{"formula": "Si2N2O", "sg": "#36", "case": "sinoite structure, c < b < a convention, loaded in tension along [001], lateral stresses free to relax", "xc": "DFT (r2SCAN)", "ΔV/V_0 at 1% tensile strain [%]": 0.8, "ΔV/V_0 at 2.5% tensile strain [%]": 1.9, "ΔV/V_0 at 5% tensile strain [%]": 3.9, "ΔV/V_0 at 7.5% tensile strain [%]": 5.7, "ΔV/V_0 at 10% tensile strain [%]": 7.5, "ΔV/V_0 at 12.5% tensile strain [%]": 9.4}
{"formula": "the reaction C2H6* → C2H5* + H* on Rh(100)", "xc": "optB88-vdW//rev-vdW-DF2", "remark": "not checked against measurements", "ΔE of reaction with adsorbates at infinite separation [eV]": 0.02}
{"formula": "diamond-cubic Ge", "case": "In_Ge–F_i pair, lowest-energy configuration for each charge state", "xc": "DD-r2SCAN", "remark": "the pair may not be bound", "lowest principal value of the elastic dipole tensor for q = -2, E_F = E_VBM (positive = expansive) [eV]": 7.7, "P_2 (principal elastic dipole components ordered P_1 ≤ P_2 ≤ P_3, positive = expansive), q = -2, E_F = E_VBM [eV]": 9.5, "largest principal elastic dipole component, q = -2, Fermi level referenced to and set at the VBM (positive sign for lattice dilation) [eV]": 9.5}
{"formula": "amorphous In-Ga oxide (In:Ga = 2:1)", "case": "O atom (bonded to 4 In at 2.09 to 2.29 Å), defect-free, quenched sample 7", "xc": "HSE06 on r2SCAN geometries", "remark": "such values missed their lab check; a learned potential made the glass", "oxygen-17 quadrupolar coupling C_Q [MHz]": 2.90}
{"formula": "the reaction CH3OH* → CH3O* + H* on Ru(0001) precovered with 5.9 Cl per nm²", "case": "1.02 nm² cell", "xc": "rev-vdW-DF2", "remark": "this method missed its lab check on clean surfaces' barriers; any barrier to entering the layer is left out", "apparent activation energy relative to the gas-phase reactant [eV]": 0.07}
{"formula": "amorphous indium gallium zinc oxide with an atomic ratio of In:Ga:Zn = 1:4:1", "case": "Ga atom (bonded to 4 O; 2.76 Å from the defect) at an O vacancy (charge +2; the missing O was bonded to 2 Ga and 1 Zn; nearest metals Ga at 2.1 Å, Ga at 2.4 Å, Ga at 2.8 Å, Ga at 3.0 Å and Zn at 3.2 Å)", "xc": "DFT (r2SCAN)", "remark": "such values missed their lab check; a learned potential made the glass", "NQCC C_Q for Ga-71 [MHz]": 13.7, "quadrupole asymmetry parameter η": 0.09}
{"formula": "alpha-quartz SiO2", "sg": "P3221", "case": "Ge on Si's site next to Mg on Si's site, charge -1, spin 1/2, about C1 symmetry, nucleus: Ge with 4 O at 1.73 to 1.74 Å, part of the defect, 1.74 Å from the atom with the most spin", "xc": "hybrid DFT (HSE06)", "remark": "HSE06, which gave the structure, may spread the hole too far; the isotropic part lacks core polarization", "⁷³Ge principal hyperfine coupling constant of smallest magnitude [MHz]": 16.4, "principal HFCC A(⁷³Ge), intermediate in magnitude [MHz]": 17.3, "largest-magnitude principal value of the ⁷³Ge hyperfine tensor [MHz]": 17.6}
{"formula": "V_As defect in the interface region of HfO2 on GaAs(110)", "case": "7.1 Å into the GaAs from interface 1, the upper (110) face of GaAs against HfO2, site bonded to 4 Ga", "xc": "hybrid DFT (HSE06)", "remark": "one site in one model; this method missed its lab check", "isotropic HFCC (69Ga) of the atom with the largest spin population, charge state 0 [MHz]": 1910.6}
{"formula": "H2O2-mediated In–O bond scission in the In2O3 model cluster InCl2(H2O)-OIn(OH)2(H2O) in water without cleavage of the etchant's O–O bond", "case": "microsolvated by 3 extra waters, 1 mol/L etchant, metal binds the entering ligand first", "xc": "r2SCAN-D4/SMD//B3LYP-D4", "remark": "this method missed its lab check; in ωB97M-V/SMD it lies below a neighboring minimum, so is no barrier from that side; includes the metal's uptake of water; the metal may hold too few waters; forms with a further bridge, which can be much lower, were left out", "relative Gibbs energy of TS2 (hydrogen transfer, 25 °C, separated reactants as zero) [kJ mol⁻¹]": -70.1}
{"formula": "zinc-blende SiC", "case": "Mg_Si, 3C polytype, charge -1, spin 1/2, about C3v symmetry, nucleus: Si with 4 C at 1.88 to 1.89 Å, 3.38 Å from the atom with the most spin, mean of 3 alike", "xc": "DD-PBE0 on HSE06 geometries", "site spin magnetisation (Voronoi-cell integration) [electrons]": -0.001}
{"formula": "sapphire (Al2O3)", "case": "Ag_Al, charge -1, spin 1/2, about C1 symmetry, nucleus: O with 3 Al at 1.81 to 1.95 Å and 1 Ag at 2.02 Å, 2.02 Å from the atom with the most spin", "xc": "r2SCAN on HSE06 geometries", "site spin magnetisation (Voronoi-cell integration) [electrons]": 0.155}
{"formula": "beta-Ga2O3", "sg": "C2/m", "case": "Be on Ga's site next to Ge on Ga's site, charge +1, at a 4-fold site of Ga, C1 symmetry, atom: the defect's Be, with 4 O as neighbours", "xc": "HSE06 at r2SCAN's lattice", "highest single-atom vibrational wavenumber with all other atoms frozen [cm^-1]": 723}
{"formula": "an O vacancy near the interface of amorphous La2O3 on amorphous HfO2", "case": "0.5 Å into the amorphous La2O3 from interface 1, at a site bonded to 1 Hf + 3 La", "xc": "hybrid DFT (HSE06)", "remark": "one site in one model; the glass itself may hold the carrier; this method missed its lab check; includes rebonding", "Franck–Condon (vertical) transition level from charge 0 to -1, above E_v of a-La2O3 [eV]": 4.98, "reorganization energy in the final charge state, q = 0 → -1 [eV]": 0.69, "Franck–Condon (vertical) transition level from charge -1 to 0, above E_v of a-La2O3 [eV]": 3.50, "reorganization energy in the final charge state, q = -1 → 0 [eV]": 0.79, "mass-weighted distortion ΔQ (0/-1) [amu^½ Å]": 13.5}
{"formula": "MgZnO2 (Pmc21) with 6.25% of the Zn sites occupied by Zr (1.3×10²¹ cm⁻³)", "case": "atomically ordered alloy, neutral dopants on a regular lattice, r2SCAN cell of the dopant-free crystal, SOC off", "xc": "DFT (r2SCAN)", "remark": "not checked against measurements", "calculated average in-gap impurity band energy relative to the VBM [eV]": 2.82, "calculated onset of the in-gap impurity band (VBM set to zero) [eV]": 2.34, "calculated in-gap impurity band maximum above the valence band edge [eV]": 2.93, "in-gap impurity band (IB) occupancy [%]": 100, "Zr-projected weight of the in-gap impurity band [%]": 3, "contribution from the neighbours of Zr to the impurity band in the band gap [%]": 2}
{"formula": "single Al adatom at a B-type step on Al(111) with 50% Ag in the edge row, at every other site", "xc": "transition-state theory on RPBE with r2SCAN+rVV10's prefactor", "remark": "the same calculation in r2SCAN+rVV10 missed its lab check on barriers; the adatom is metastable, as it's lower once it enters or rearranges the surface; the added element's arrangement is assumed", "single-path rate of terrace migration by hopping at 25 °C [s⁻¹]": 1.8e+10, "single-path rate of terrace migration by hopping at 100 °C [s⁻¹]": 4.6e+10}
{"formula": "C_O with added H near the a-HfO2/a-InGa3Zn2O8 interface", "case": "1.9 Å into the a-InGa3Zn2O8 from interface 1", "xc": "hybrid DFT (HSE06)", "remark": "one site in one model; a metastable level; the glass itself may hold the carrier; the passivant doesn't stay bonded at the defect; includes a wider rearrangement of the stack; a lower state of another sort isn't counted; its depth differs with its charge; this method missed its lab check", "E(+4/+3) − E_V, with E_V of amorphous InGa3Zn2O8 [eV]": 2.05}
{"formula": "slab model of the tetragonal Hf0.5Zr0.5O2 (101) surface (P42/nmc, free-standing, 6 cation layers)", "case": "3.6 × 3.6 × 5.2 Å indexing cell, Hf,Zr alternating planes, bare, 2 Lu_Hf with 1 V_O per 45 Å² cell, surface-cation-layer dopants", "xc": "one-shot HSE06 on r2SCAN+rVV10 orbitals and geometries", "remark": "not checked against measurements; the doped film is only metastable", "energy of solution of Lu from cubic bixbyite Lu2O3, releasing monoclinic HfO2 [eV per Lu]": -0.583}
{"formula": "bixbyite In2O3", "sg": "Ia-3", "case": "interstitial vanadium (V, which isn't a vacancy), in the lowest form on its migration path", "xc": "DD-r2SCAN", "remark": "not checked against measurements", "relaxation volume at charge +3, Fermi level at the top of the valence band [Å³]": 10.7, "charge-state +3 relaxation volume, Fermi level pinned to the conduction band edge [Å³]": 27.8}
{"formula": "monoclinic HfO2", "sg": "P21/c", "case": "Te on O's site, charge +1, spin 1/2, on the O site with 3 Hf at a mean 2.08 Å, about C1 symmetry, nucleus: Hf with 6 O at 2.02 to 2.26 Å and 1 Te at 2.93 Å, 2.93 Å from the atom with the most spin", "xc": "r2SCAN on HSE06 geometries", "remark": "this charge is never the stable one", "site spin magnetisation (Voronoi-cell integration) [electrons]": 0.024}
{"formula": "interstitial H near the Al2O3/Al0.25Ga0.75N(0001) interface", "case": "interface 2: amorphous Al2O3 on the (000-1) N-terminated face of Al0.25Ga0.75N, site 4.6 Å into the Al2O3, bonded to 1 O at q = +1, to 2 Al at q = -1", "xc": "hybrid DFT (HSE06)", "remark": "one site in one model; a metastable level; this method missed its lab check; includes rebonding", "vertical charge transition level above the Al0.25Ga0.75N VBM (charge 0 → -1) [eV]": 3.59, "reorganization energy in the final charge state, q = 0 → -1 [eV]": 2.15, "mass-weighted distortion ΔQ (0/-1) [amu^½ Å]": 3.1}
{"formula": "C", "sg": "#227", "case": "W_C, charge -1, spin 1/2, about D2d symmetry, nucleus: W with 12 C at 1.86 to 2.60 Å, part of the defect and with the most spin", "xc": "r2SCAN on HSE06 geometries", "site spin magnetisation (Voronoi-cell integration) [electrons]": 0.658}
{"formula": "cubic Sc2O3", "sg": "Ia-3", "case": "F on O's site next to a vacancy of O, charge -3, atom: Sc with 4 O at 2.06 to 2.19 Å and 1 F at 2.53 Å, 2.0 Å from the defect", "xc": "r2SCAN ΔSCF", "remark": "such values missed their lab check, which had only other elements", "initial-state contribution to the Sc 2p core-level shift relative to the same site in the perfect crystal [eV]": -1.48}
{"formula": "Cu", "sg": "#225", "case": "cleavage along a (100) plane doped with Sc at Cu sites, 1 Sc per 4 primitive in-plane unit cells (planar density 3.92 × 10¹⁴ cm⁻²), electrically neutral cell, fracture plane between layers initially 1.79 Å apart", "xc": "RPBE on rescaled r2SCAN geometries", "remark": "the same calculation in r2SCAN missed its lab check", "segregation energy per Sc atom from the bulk to the relaxed fracture surface (negative for an embrittler) [eV]": -0.28, "relative change in relaxed work of separation with respect to the pure crystal [%]": -6.6}
{"formula": "gas-phase dissociation La(NMe2)3⁺ → La(NMe2)2 + NMe2⁺ (rearranged)", "xc": "ωB97M-V//ωB97X-D3(BJ)", "remark": "not checked against measurements", "dissociation energy at 0 K [eV]": 2.70}